{"formula": "SrAu2SnS4", "sg": "C2221", "case": "elements: metals", "xc": "r²SCAN", "minimum anti-site pair energy [eV]": 1.68}
{"formula": "Mo3Te4", "sg": "R-3", "xc": "r²SCAN", "bulk modulus K [GPa]": 36}
{"formula": "La3BiSe3", "sg": "P2_13", "case": "neutral Se vacancy, Se-rich conditions", "xc": "r²SCAN", "formation energy E_f [eV]": 3.72}
{"formula": "ScAg3Hg4", "sg": "Im-3m", "xc": "r²SCAN", "V/N [Å3/atom]": 20.4}
{"formula": "Bi3Al3W2S13", "sg": "P312", "xc": "the study of doping limits (r2SCAN+rVV10, against HSE06's band edges)", "n-type doping limit below the CBM [eV]": 1.24}
{"formula": "trirutile Ta2VO6(110) surface", "xc": "r²SCAN", "r²SCAN adsorption energy E_ads of molecularly adsorbed CH4 [eV]": -0.30}
{"formula": "Na23Ag(CN2)12", "sg": "Cm", "xc": "r²SCAN", "electronic contribution to the dielectric constant from r2SCAN": 2.73}
{"formula": "Ti3BeGe4Sb2", "sg": "P4/nmm", "xc": "r²SCAN", "mass per unit volume [g/cm³]": 6.75, "formation energy with respect to competing phases [meV atom⁻¹]": 99, "atomisation energy per atom [eV per atom]": 4.16, "Fermi-level density of states [per eV per atom]": 0.34}
{"formula": "CsU2Pt4", "sg": "Immm", "xc": "r²SCAN", "mass per unit volume [g/cm³]": 13.53, "atomisation energy per atom [eV per atom]": 5.43, "Fermi-level density of states [per eV per atom]": 0.749}
{"formula": "YMoN2", "sg": "Pnma", "xc": "r²SCAN", "minimum anti-site pair energy [eV]": 3.65}
{"formula": "BiAu3O6", "sg": "R3m", "xc": "r²SCAN", "heat of formation [eV per atom]": -0.38}
{"formula": "Cs2KHgInTeS3(110) surface", "sg": "P2_1/c", "xc": "r²SCAN", "E_surf [J/m2]": 0.17}
{"formula": "Ba3TiCo11As36", "sg": "P-3", "xc": "r²SCAN", "mass per unit volume [g/cm³]": 7.05, "formation energy with respect to competing phases [meV atom⁻¹]": 92, "atomisation energy per atom [eV per atom]": 3.61, "Fermi-level density of states [per eV per atom]": 0.28}
{"formula": "SrPtZn", "sg": "P63/mmc", "xc": "r²SCAN", "magnetization M [μB/atom]": 0.00}
{"formula": "NaBa4SiS4", "sg": "I-4", "case": "neutral S vacancy", "xc": "r²SCAN", "M_tot(with vacancy) − M_tot(pristine) [μ_B]": 0.92}
{"formula": "Cu4Ti3O8", "sg": "R-3m", "xc": "r²SCAN", "bulk modulus K [GPa]": 145}
{"formula": "tetragonal AgGaS2(110) surface", "xc": "r2SCAN+rVV10", "E_surf [J/m2]": 0.59}
{"formula": "PdRuSbTe3", "sg": "P21", "case": "(011) surface", "xc": "r2SCAN+rVV10", "E_surf [J/m2]": 0.93}
{"formula": "CsZr6O6N3", "sg": "P-31m", "xc": "r²SCAN", "heat of formation [eV per atom]": -2.72}
{"formula": "CdZnS2", "sg": "P2/m", "xc": "r2SCAN+rVV10", "magnetization M [μB/atom]": 0.00}
{"formula": "Mg2GeO4", "sg": "Fd-3m", "xc": "r²SCAN", "mass per unit volume [g/cm³]": 4.39, "formation energy with respect to competing phases [meV atom⁻¹]": -18, "atomisation energy per atom [eV per atom]": 5.23, "experiment": "density = 4.389 g/cm³ (spinel, single crystal, 298 K)"}
{"formula": "ZnTiN2(120) surface", "sg": "Pna2_1", "xc": "r2SCAN+rVV10", "E_surf [J/m2]": 1.97}
{"formula": "Zr2TaSi2", "sg": "Immm", "xc": "r²SCAN", "average energy of a set of vacancies [eV]": 2.61}
{"formula": "Lu2Pt2O7", "sg": "Fd-3m", "xc": "r²SCAN", "mass per unit volume [g/cm³]": 11.05, "formation energy with respect to competing phases [meV atom⁻¹]": -129, "atomisation energy per atom [eV per atom]": 5.85}